Calculated properties

DFT (r2SCAN) gives TaFe5Pt6 (space group Cmmm) a magnetic moment of 1.35 μB per atom.
DFT (r2SCAN) gives PuPt2GeH (space group Cmcm) a mean atomic volume of 15.9 Å³ per atom.
DFT (r2SCAN) gives Zr3TaFe4 (space group P4/mmm) a resistivity–mean free path product along the worst axis of 20.1 ×10⁻¹⁶ Ω m².
DFT (r2SCAN) predicts that the Mössbauer hyperfine parameters of 119Sn in Ba2PtSn6 (space group P-3m1) has a Sn IS vs. CaSnO3 or SnO2 of 2.33 mm/s, a quadrupolar splitting for Sn of 0.83 mm/s, a principal component of the electric field gradient at the tin site of -9.91 ×10²¹ V/m² and an EFG asymmetry (Sn) of 0.17.
DFT (r2SCAN) predicts that Pt5Ag2ZnB2 (space group P4/mbm) has a volume-normalized absorption cross section of a small nanosphere in water (400–700 nm) of 18 μm²/μm³ and a volume-normalized absorption cross section of a small nanosphere in water (700–1350 nm) of 5.4 μm²/μm³.
r2SCAN+U predicts that Ca4CoO6 (space group R-3c) has a mean local plus induced spin moment per Co atom of 1 Bohr magnetons.
DFT (r2SCAN) predicts that Sc2Pd9Cu (space group P4/mmm) has a resistivity–mean free path product along the worst axis of 14.4 ×10⁻¹⁶ Ω m².
DFT (r2SCAN) predicts that Y2HfZn6 (space group P6/mmm) has a DOS at the Fermi level of 0.51 per eV per atom.
DFT (r2SCAN) gives Mg6IrAu5 (space group Cmmm) a minimum Mg–Ir interatomic distance of 2.74 Å and a minimum Mg–Au interatomic distance of 2.77 Å.
DFT (r2SCAN) gives Pd3Al7 (space group Im-3m) a reflectivity at 450 nm of 55 %, a reflectivity at 550 nm of 59 %, a reflectivity at 633 nm of 56 % and a reflectivity at 650 nm of 55 %.
DFT (r2SCAN) predicts that Tl2F5 (space group C2/c) has a DOS at the Fermi level of 0.17 per eV per atom.
r2SCAN+rVV10 gives C8H10CuN4O6 (space group P-1) an energy above the convex hull of 153 meV atom⁻¹, a crystal binding energy relative to isolated atoms of 4.84 eV atom⁻¹ and a density ρ of 2.02 g/cm^3.
DFT (r2SCAN) predicts that Y5TiP6 (space group C2/m) has a reflectivity at 450 nm of 39 %, a reflectivity at 550 nm of 39 %, a reflectivity at 633 nm of 40 % and a reflectivity at 650 nm of 40 %.
DFT (r2SCAN) predicts that Sr3Ag2Ge3 (space group Cmcm) has an avg. Bader vol. (Sr) of 20.4 Å3, an avg. Bader vol. (Ag) of 26.9 Å3 and an avg. Bader vol. (Ge) of 31.7 Å3.
DFT (r2SCAN) gives ScTi2N (space group Cmmm) a perceptual lightness L* of 78, a colour parameter a* of 0.00, a CIELAB b* of 12 and a CIELAB chroma of 12.
DFT (r2SCAN) gives SrCaPd2 (space group Amm2) an unscreened free-carrier plasma energy ħω_p of 2.51 eV, an unscreened plasma energy (minimum over polarisation directions) of 2.17 eV, a lowest plasmon excitation energy of 6.38 eV, a plasmonic FOM (−Re ε/Im ε) at 633 nm of 0.20, a fraction of incident sunlight absorbed by an opaque specimen of 47 % and a visible light transmittance of a 10 nm film of 39 %.